{"compound": "gas-phase reaction Ga(EtCp) → Ga + EtCp", "method": "a collision-limit estimate on ωB97M(2)//PBE0-D3(BJ)", "remark": "not checked against measurements", "common logarithm of an upper bound on the high-pressure-limit rate constant in s⁻¹ at 200 °C": -22.1, "common logarithm of an upper bound on the high-pressure-limit rate constant in s⁻¹ at 300 °C": -15.3, "common logarithm of an upper bound on the high-pressure-limit rate constant in s⁻¹ at 400 °C": -10.5}
{"compound": "gas-phase reaction [Pb(NMe2)2]2 → 2 Pb(NMe2)2", "method": "a collision-limit estimate on ωB97M(2)//PBE0-D3(BJ)", "remark": "not checked against measurements", "common logarithm of an upper bound on the high-pressure-limit rate constant in s⁻¹ at 200 °C": 3.8, "common logarithm of an upper bound on the high-pressure-limit rate constant in s⁻¹ at 300 °C": 6.7, "common logarithm of an upper bound on the high-pressure-limit rate constant in s⁻¹ at 400 °C": 8.7}
{"compound": "gas-phase reaction Mo(NtBu)2Et2 → Mo(NtBu)2Et + Et", "method": "a collision-limit estimate on r2SCAN-D4//PBE0-D3(BJ)", "remark": "not checked against measurements", "common logarithm of an upper bound on the high-pressure-limit rate constant in s⁻¹ at 200 °C": -7.1, "common logarithm of an upper bound on the high-pressure-limit rate constant in s⁻¹ at 300 °C": -2.3, "common logarithm of an upper bound on the high-pressure-limit rate constant in s⁻¹ at 400 °C": 1.0}
{"compound": "the gas-phase reaction InMe2(hmds) → InMe2 + hmds", "system": "hmds: bis(trimethylsilyl)amido", "method": "a collision-limit estimate on ωB97M-V//PBE0-D3(BJ)", "remark": "not checked against measurements", "common logarithm of an upper bound on the high-pressure-limit rate constant in s⁻¹ at 200 °C": -18.0, "common logarithm of an upper bound on the high-pressure-limit rate constant in s⁻¹ at 300 °C": -11.2, "common logarithm of an upper bound on the high-pressure-limit rate constant in s⁻¹ at 400 °C": -6.4}
{"compound": "gas-phase reaction Zr(OMe)3(OEt) → Zr(OMe)2(OEt) + OMe", "method": "a collision-limit estimate on ωB97M(2)//PBE0-D3(BJ)", "remark": "not checked against measurements", "common logarithm of an upper bound on the high-pressure-limit rate constant in s⁻¹ at 200 °C": -31.8, "common logarithm of an upper bound on the high-pressure-limit rate constant in s⁻¹ at 300 °C": -22.7, "common logarithm of an upper bound on the high-pressure-limit rate constant in s⁻¹ at 400 °C": -16.3}
{"compound": "gas-phase reaction LaCp2(OEt) → LaCp2 + OEt", "method": "a collision-limit estimate on ωB97M(2)//PBE0-D3(BJ)", "remark": "not checked against measurements", "common logarithm of an upper bound on the high-pressure-limit rate constant in s⁻¹ at 200 °C": -33.8, "common logarithm of an upper bound on the high-pressure-limit rate constant in s⁻¹ at 300 °C": -24.7, "common logarithm of an upper bound on the high-pressure-limit rate constant in s⁻¹ at 400 °C": -18.3}
{"compound": "gas-phase reaction [In(NEtMe)3]2 → 2 In(NEtMe)3", "method": "a collision-limit estimate on PBE0-D3(BJ)", "remark": "not checked against measurements", "common logarithm of an upper bound on the high-pressure-limit rate constant in s⁻¹ at 200 °C": 2.0, "common logarithm of an upper bound on the high-pressure-limit rate constant in s⁻¹ at 300 °C": 5.5, "common logarithm of an upper bound on the high-pressure-limit rate constant in s⁻¹ at 400 °C": 7.9}
{"compound": "gas-phase reaction Hf(SiH3)Cl3 → Hf(SiH3)Cl2 + Cl", "method": "a collision-limit estimate on ωB97M-V//PBE0-D3(BJ)", "remark": "not checked against measurements", "common logarithm of an upper bound on the high-pressure-limit rate constant in s⁻¹ at 200 °C": -39.9, "common logarithm of an upper bound on the high-pressure-limit rate constant in s⁻¹ at 300 °C": -29.8, "common logarithm of an upper bound on the high-pressure-limit rate constant in s⁻¹ at 400 °C": -22.7}
{"compound": "gas-phase reaction YCp2Cl → YCp2 + Cl", "method": "a collision-limit estimate on PBE0-D3(BJ)", "remark": "not checked against measurements", "common logarithm of an upper bound on the high-pressure-limit rate constant in s⁻¹ at 200 °C": -42.0, "common logarithm of an upper bound on the high-pressure-limit rate constant in s⁻¹ at 300 °C": -31.8, "common logarithm of an upper bound on the high-pressure-limit rate constant in s⁻¹ at 400 °C": -24.6}
{"compound": "gas-phase reaction Mn(iPr-amd)2 → Mn(iPr-amd) + iPr-amd", "system": "iPr-amd: N,N'-diisopropylacetamidinato", "method": "a collision-limit estimate on ωB97M-V//PBE0-D3(BJ)", "remark": "not checked against measurements", "common logarithm of an upper bound on the high-pressure-limit rate constant in s⁻¹ at 200 °C": -24.2, "common logarithm of an upper bound on the high-pressure-limit rate constant in s⁻¹ at 300 °C": -16.3, "common logarithm of an upper bound on the high-pressure-limit rate constant in s⁻¹ at 400 °C": -10.8}
{"compound": "the gas-phase reaction InF3(PMe3) → InF3 + PMe3", "method": "a collision-limit estimate on ωB97M(2)//PBE0-D3(BJ)", "remark": "not checked against measurements", "common logarithm of an upper bound on the high-pressure-limit rate constant in s⁻¹ at 200 °C": 0.0, "common logarithm of an upper bound on the high-pressure-limit rate constant in s⁻¹ at 300 °C": 3.0, "common logarithm of an upper bound on the high-pressure-limit rate constant in s⁻¹ at 400 °C": 5.1}
{"compound": "the gas-phase reaction YCl3(SMe2) → YCl3 + Me2S", "method": "a collision-limit estimate on PBE0-D3(BJ)", "remark": "not checked against measurements", "common logarithm of an upper bound on the high-pressure-limit rate constant in s⁻¹ at 200 °C": 4.0, "common logarithm of an upper bound on the high-pressure-limit rate constant in s⁻¹ at 300 °C": 6.4, "common logarithm of an upper bound on the high-pressure-limit rate constant in s⁻¹ at 400 °C": 8.1}
{"compound": "gas-phase reaction Co(CO)2(NO)(NH3) → Co(CO)2(NO) + NH3", "method": "a collision-limit estimate on ωB97M(2)//PBE0-D3(BJ)", "remark": "not checked against measurements", "common logarithm of an upper bound on the high-pressure-limit rate constant in s⁻¹ at 200 °C": 3.5, "common logarithm of an upper bound on the high-pressure-limit rate constant in s⁻¹ at 300 °C": 5.9, "common logarithm of an upper bound on the high-pressure-limit rate constant in s⁻¹ at 400 °C": 7.6}
{"compound": "the gas-phase reaction Y(iBu)3 → Y(iBu)2 + iBu", "method": "a collision-limit estimate on ωB97M(2)//PBE0-D3(BJ)", "remark": "not checked against measurements", "common logarithm of an upper bound on the high-pressure-limit rate constant in s⁻¹ at 200 °C": -11.3, "common logarithm of an upper bound on the high-pressure-limit rate constant in s⁻¹ at 300 °C": -5.7, "common logarithm of an upper bound on the high-pressure-limit rate constant in s⁻¹ at 400 °C": -1.7}
{"compound": "the gas-phase reaction TeH(NEtMe) → TeH + NEtMe", "method": "a collision-limit estimate on PBE0-D3(BJ)", "remark": "not checked against measurements; spin-orbit coupling is treated only roughly", "common logarithm of an upper bound on the high-pressure-limit rate constant in s⁻¹ at 200 °C": 0.7, "common logarithm of an upper bound on the high-pressure-limit rate constant in s⁻¹ at 300 °C": 3.6, "common logarithm of an upper bound on the high-pressure-limit rate constant in s⁻¹ at 400 °C": 5.7}
{"compound": "the gas-phase reaction [WH5]2 → 2 WH5", "method": "a collision-limit estimate on PBE0-D3(BJ)", "remark": "not checked against measurements", "common logarithm of an upper bound on the high-pressure-limit rate constant in s⁻¹ at 200 °C": -21.8, "common logarithm of an upper bound on the high-pressure-limit rate constant in s⁻¹ at 300 °C": -14.7, "common logarithm of an upper bound on the high-pressure-limit rate constant in s⁻¹ at 400 °C": -9.6}
{"compound": "gas-phase reaction Ir(MeCp)(chd) → Ir(MeCp) + chd", "system": "chd: 1,3-cyclohexadiene", "method": "a collision-limit estimate on PBE0-D3(BJ)", "remark": "not checked against measurements", "common logarithm of an upper bound on the high-pressure-limit rate constant in s⁻¹ at 200 °C": -30.2, "common logarithm of an upper bound on the high-pressure-limit rate constant in s⁻¹ at 300 °C": -21.2, "common logarithm of an upper bound on the high-pressure-limit rate constant in s⁻¹ at 400 °C": -14.9}
{"compound": "gas-phase reaction AuMe(C2H4) → AuMe + C2H4", "method": "a collision-limit estimate on CCSD(T)//PBE0-D3(BJ)", "remark": "not checked against measurements", "common logarithm of an upper bound on the high-pressure-limit rate constant in s⁻¹ at 200 °C": 5.1, "common logarithm of an upper bound on the high-pressure-limit rate constant in s⁻¹ at 300 °C": 7.2, "common logarithm of an upper bound on the high-pressure-limit rate constant in s⁻¹ at 400 °C": 8.6}
{"compound": "gas-phase reaction AlH2Me → AlHMe + H", "method": "a collision-limit estimate on ωB97M(2)//PBE0-D3(BJ)", "remark": "not checked against measurements", "common logarithm of an upper bound on the high-pressure-limit rate constant in s⁻¹ at 200 °C": -22.4, "common logarithm of an upper bound on the high-pressure-limit rate constant in s⁻¹ at 300 °C": -15.5, "common logarithm of an upper bound on the high-pressure-limit rate constant in s⁻¹ at 400 °C": -10.6}
{"compound": "gas-phase reaction TiCl3(NHEt) → TiCl3 + NHEt", "method": "a collision-limit estimate on ωB97M(2)//PBE0-D3(BJ)", "remark": "not checked against measurements", "common logarithm of an upper bound on the high-pressure-limit rate constant in s⁻¹ at 200 °C": -17.4, "common logarithm of an upper bound on the high-pressure-limit rate constant in s⁻¹ at 300 °C": -11.1, "common logarithm of an upper bound on the high-pressure-limit rate constant in s⁻¹ at 400 °C": -6.6}
{"compound": "gas-phase reaction PH2(hmds) → PH2 + hmds", "system": "hmds: bis(trimethylsilyl)amido", "method": "a collision-limit estimate on ωB97M(2)//PBE0-D3(BJ)", "remark": "not checked against measurements", "common logarithm of an upper bound on the high-pressure-limit rate constant in s⁻¹ at 200 °C": -17.9, "common logarithm of an upper bound on the high-pressure-limit rate constant in s⁻¹ at 300 °C": -11.4, "common logarithm of an upper bound on the high-pressure-limit rate constant in s⁻¹ at 400 °C": -6.8}
{"compound": "the gas-phase reaction [CdF2]2 → 2 CdF2", "method": "a collision-limit estimate on ωB97M-V//PBE0-D3(BJ)", "remark": "not checked against measurements", "common logarithm of an upper bound on the high-pressure-limit rate constant in s⁻¹ at 200 °C": 0.8, "common logarithm of an upper bound on the high-pressure-limit rate constant in s⁻¹ at 300 °C": 3.5, "common logarithm of an upper bound on the high-pressure-limit rate constant in s⁻¹ at 400 °C": 5.5}
{"compound": "gas-phase reaction Cu(hfac)(N2) → Cu(hfac) + N2", "system": "hfac: hexafluoroacetylacetonato", "method": "a collision-limit estimate on PBE0-D3(BJ)", "remark": "not checked against measurements", "common logarithm of an upper bound on the high-pressure-limit rate constant in s⁻¹ at 200 °C": 7.7, "common logarithm of an upper bound on the high-pressure-limit rate constant in s⁻¹ at 300 °C": 9.3, "common logarithm of an upper bound on the high-pressure-limit rate constant in s⁻¹ at 400 °C": 10.5}
{"compound": "gas-phase reaction CrCp(CO)2(NO) → CrCp(CO)2 + NO", "method": "a collision-limit estimate on r2SCAN-D4//PBE0-D3(BJ)", "remark": "not checked against measurements", "common logarithm of an upper bound on the high-pressure-limit rate constant in s⁻¹ at 200 °C": -15.5, "common logarithm of an upper bound on the high-pressure-limit rate constant in s⁻¹ at 300 °C": -9.3, "common logarithm of an upper bound on the high-pressure-limit rate constant in s⁻¹ at 400 °C": -5.0}
{"compound": "gas-phase reaction RhCp(C4H6) → RhCp + butadiene", "system": "C4H6: butadiene", "method": "a collision-limit estimate on r2SCAN-D4//PBE0-D3(BJ)", "remark": "not checked against measurements", "common logarithm of an upper bound on the high-pressure-limit rate constant in s⁻¹ at 200 °C": -17.8, "common logarithm of an upper bound on the high-pressure-limit rate constant in s⁻¹ at 300 °C": -11.2, "common logarithm of an upper bound on the high-pressure-limit rate constant in s⁻¹ at 400 °C": -6.5}
{"compound": "gas-phase reaction Si(OH)(OMe)3 → Si(OMe)3 + OH", "method": "a collision-limit estimate on r2SCAN-D4//PBE0-D3(BJ)", "remark": "not checked against measurements", "common logarithm of an upper bound on the high-pressure-limit rate constant in s⁻¹ at 200 °C": -42.3, "common logarithm of an upper bound on the high-pressure-limit rate constant in s⁻¹ at 300 °C": -31.8, "common logarithm of an upper bound on the high-pressure-limit rate constant in s⁻¹ at 400 °C": -24.4}
{"compound": "gas-phase reaction Mg(guan)2 → Mg(guan) + guan", "system": "guan: N,N'-diisopropyl-2-dimethylamidoguanidinato", "method": "a collision-limit estimate on PBE0-D3(BJ)", "remark": "not checked against measurements", "common logarithm of an upper bound on the high-pressure-limit rate constant in s⁻¹ at 200 °C": -25.3, "common logarithm of an upper bound on the high-pressure-limit rate constant in s⁻¹ at 300 °C": -17.1, "common logarithm of an upper bound on the high-pressure-limit rate constant in s⁻¹ at 400 °C": -11.3}
{"compound": "gas-phase reaction BH3(NCMe) → BH3 + MeCN", "system": "NCMe: acetonitrile", "method": "a collision-limit estimate on ωB97M-V//PBE0-D3(BJ)", "remark": "not checked against measurements", "common logarithm of an upper bound on the high-pressure-limit rate constant in s⁻¹ at 200 °C": 7.9, "common logarithm of an upper bound on the high-pressure-limit rate constant in s⁻¹ at 300 °C": 9.5, "common logarithm of an upper bound on the high-pressure-limit rate constant in s⁻¹ at 400 °C": 10.6}
{"compound": "the gas-phase reaction SiF3(NH2) → SiF2(NH2) + F", "method": "a collision-limit estimate on CCSD(T)//PBE0-D3(BJ)", "remark": "not checked against measurements", "common logarithm of an upper bound on the high-pressure-limit rate constant in s⁻¹ at 200 °C": -58.4, "common logarithm of an upper bound on the high-pressure-limit rate constant in s⁻¹ at 300 °C": -45.1, "common logarithm of an upper bound on the high-pressure-limit rate constant in s⁻¹ at 400 °C": -35.8}
{"compound": "gas-phase reaction SiFCl3 → SiFCl2 + Cl", "method": "a collision-limit estimate on ωB97M-V//PBE0-D3(BJ)", "remark": "not checked against measurements", "common logarithm of an upper bound on the high-pressure-limit rate constant in s⁻¹ at 200 °C": -34.7, "common logarithm of an upper bound on the high-pressure-limit rate constant in s⁻¹ at 300 °C": -25.6, "common logarithm of an upper bound on the high-pressure-limit rate constant in s⁻¹ at 400 °C": -19.2}
{"compound": "the gas-phase reaction Sc(SMe)3 → Sc(SMe)2 + SMe", "method": "a collision-limit estimate on CCSD(T)//PBE0-D3(BJ)", "remark": "not checked against measurements", "common logarithm of an upper bound on the high-pressure-limit rate constant in s⁻¹ at 200 °C": -22.7, "common logarithm of an upper bound on the high-pressure-limit rate constant in s⁻¹ at 300 °C": -15.5, "common logarithm of an upper bound on the high-pressure-limit rate constant in s⁻¹ at 400 °C": -10.4}
{"compound": "gas-phase reaction P(nPr)3 → P(nPr)2 + nPr", "method": "a collision-limit estimate on ωB97M(2)//PBE0-D3(BJ)", "remark": "not checked against measurements", "common logarithm of an upper bound on the high-pressure-limit rate constant in s⁻¹ at 200 °C": -12.9, "common logarithm of an upper bound on the high-pressure-limit rate constant in s⁻¹ at 300 °C": -7.0, "common logarithm of an upper bound on the high-pressure-limit rate constant in s⁻¹ at 400 °C": -2.9}